DFT results

An In atom (bonded to 5 O; 3.63 Å from the defect) at an O vacancy holding two H (charge 0; as two H on metals; the missing O was bonded to 1 In and 2 Zn; nearest metals Zn at 1.9 Å, In at 2.1 Å, Zn at 2.1 Å, Zn at 2.8 Å and Zn at 3.0 Å) in amorphous In-Ga-Zn-O (In:Ga:Zn = 5:1:6) was studied in DFT-r2SCAN (remark: not checked against measurements; a learned potential made the glass; includes a lasting rearrangement of the glass; with the core hole its sign may differ), where its In 1s binding energy shift in the initial-state approximation, relative to the In mean in the pristine film equals 0.62 eV and its In 1s binding energy shift without final-state effects, relative to the same atom in the absence of the defect equals 0.00 eV.
An In atom (bonded to 6 O; 2.77 Å from the defect) at interstitial H (charge -1; as H on metal; nearest metals Ga at 1.5 Å, In at 2.0 Å, In at 2.8 Å, Ga at 3.1 Å and In at 3.5 Å) in amorphous In-Ga oxide (In:Ga = 1:1) was studied in DFT-r2SCAN (remark: not checked against measurements; a learned potential made the glass; usually not the lowest form at this charge; without the cell's charged background, about 0.2 eV higher per unit of positive charge; with the core hole its sign may differ), where its In 1s binding energy shift in the initial-state approximation, relative to the In mean in the pristine film equals -0.16 eV and its In 1s binding energy shift without final-state effects, relative to the same atom in the absence of the defect equals 0.09 eV.